{"compound": "AuCu6Pd5", "space_group": "Cmmm, no. 65", "method": "r2SCAN", "compression modulus [GPa]": 172}